{"compound": "CsPbBiCl₆", "space_group": "P312", "system": "(112̄0) slab, t_film = 7.3 Å", "method": "PBEsol+D3(BJ)", "conduction band minimum below the vacuum level [eV]": 3.04}